Simulation summary

compound & system & functional & remark & quadrupole coupling constant C_Q of ¹¹⁵In [MHz] & electric field gradient asymmetry parameter \\
\hline
amorphous InGaZnO4 quenched at 3 K/ps & In atom (bonded to 6 O; 3.56 Å from the defect) at an O vacancy holding one H (charge +1; as H on metal; the missing O was bonded to 1 In, 1 Ga and 2 Zn; nearest metals Ga at 1.9 Å, Zn at 2.1 Å, Zn at 2.5 Å, In at 2.6 Å and Ga at 3.5 Å) & DFT-r2SCAN & such values missed their lab check, which had only other elements; a learned potential made the glass & 96 & 0.56 \\